Computed values

Task: estimate the DFT-PBEsol result for the (11-20) facet of rhombohedral InGa4As3Sb2 (R3m) (4.2 Å thick layer).
Answer: valence band maximum below the vacuum level 5.05 eV

Task: estimate the DFT-PBEsol result for the (11-20) facet of rhombohedral Ga5PAs3Sb (R3m) (8.1 Å thick layer).
Answer: valence band maximum below the vacuum level 4.91 eV

Task: estimate the SCAN+rVV10 result for the (1 0 0) facet of tetragonal Rb4KF5 (I4/m) (8.8 Å thick layer).
Answer: valence band maximum below the vacuum level 5.84 eV

Q: What does EV93 give for the (1 0 0) facet of orthorhombic Ca2ZnO3 (Cmc21) (11.2 Å thick layer)?
A: The valence band maximum below the vacuum level is 2.88 eV.